Computed values

[PBEsol on r²SCAN geometries] Cu (Fm-3m), Ge on Cu's site at the top of the slip by 1/2[1-10] on (110) (remark: not checked against measurements): segregation energy (on the site nearest the fault plane, negative if bound) = -0.241 eV
[DFT (r2SCAN)] carborundum (SiC) (F-43m), substitutional O on the Si sublattice at an anti-phase boundary on (110), after sliding sideways from the ideal structure, charge 0 (remark: not checked against measurements): segregation energy (on the site nearest the fault plane, negative if bound) = -4.220 eV
[DFT (r2SCAN)] Ru (Fm-3m), Ge on Ru's site at the coherent twin boundary on (111) (remark: not checked against measurements; the reference site may not be converged): segregation energy (on the site nearest the fault plane, negative if bound) = 0.160 eV, segregation energy (on the lowest site near the fault, negative if bound) = -0.029 eV
[PBEsol on r²SCAN geometries] metallic rhodium (Rh) (Fm-3m), As substituting for Rh at the unstable stacking fault for 1/6[11-2] slip on (111) (remark: not checked against measurements): segregation energy (on the site nearest the fault plane, negative if bound) = -0.250 eV
[r²SCAN (VASP)] gallium(III) phosphide (GaP) (F-43m), carbon replacing gallium at the intrinsic stacking fault on the (111) plane, charge +1 (remark: not checked against measurements; uncertain by about 0.005 eV from the potential step across the fault): segregation energy (on the site nearest the fault plane, negative if bound, from the side of the polar fault on which the guest's energy is lower) = 0.023 eV, segregation energy (on the lowest site near the fault, negative if bound, from the side of the polar fault on which the guest's energy is lower) = -0.027 eV
[HSE06 on r²SCAN geometries (VASP)] carbon (C) (Fd-3m), aluminum replacing carbon at the intrinsic stacking fault on the (111) plane, charge -1 (remark: not checked against measurements): segregation energy (on the site nearest the fault plane, negative if bound) = -0.594 eV
[DFT (r2SCAN)] Al (Fm-3m), Ca on Al's site at the top of the slip by 1/6[11-2] on (111) (remark: not checked against measurements): segregation energy (on the site nearest the fault plane, negative if bound) = -0.331 eV, change in the fault energy per 1% of sites (estimated for a dilute random solution) = -19.1 mJ/m²
[RPBE on rescaled rev-vdW-DF2 geometries] Hf in place of one Si atom in the top plane of the Si-terminated MnP-type RhSi(011) surface, axes b < a < c (remark: the same calculation in rev-vdW-DF2 missed its lab check on pure metals; reference state: a whole plane shifted sideways, so it may depend on the slab's size): segregation energy (from the like site 4.2 Å deep, negative if this site is favored) = -0.65 eV
[PBEsol on rescaled r²SCAN geometries (VASP)] Si (Fd-3m), Ti on Si's site at the coherent twin boundary on (111), charge 0 (remark: not checked against measurements): segregation energy (on the site nearest the fault plane, negative if bound) = -0.028 eV, segregation energy (on the lowest site near the fault, negative if bound) = -0.033 eV
[HSE06 on r²SCAN geometries] ZnTe (F-43m), Ga on Zn's site at the intrinsic stacking fault on (111), charge +1 (remark: not checked against measurements): segregation energy (on the site nearest the fault plane, negative if bound, from the side of the polar fault on which the guest's energy is lower) = 0.007 eV, segregation energy (on the lowest site near the fault, negative if bound, from the side of the polar fault on which the guest's energy is lower) = 0.005 eV
[PBEsol on r²SCAN geometries] titanium disilicide (TiSi2) (Fddd), Nb substituting for Ti at the (001) stacking fault, with a shift of 1/4[110], axes b < a < c (remark: not checked against measurements): segregation energy (on the site nearest the fault plane, negative if bound) = -0.048 eV
[r²SCAN+rVV10 on rescaled rev-vdW-DF2 geometries] substitutional Ta at the Co site 0.1 Å below the Co/Si-terminated CoSi(100) surface (remark: the same calculation in rev-vdW-DF2 missed its lab check on pure metals; the slab may have a lower magnetic state): segregation energy (from the like site 4.3 Å deep, negative if this site is favored) = -1.41 eV